Computed values

[r2SCAN] Fe3Ta (space group R-3m, #166): net magnetic moment = 1.44 μB/atom
[r2SCAN+rVV10] AgSbTe (space group Pnma, #62): net magnetic moment = 0.00 μB/atom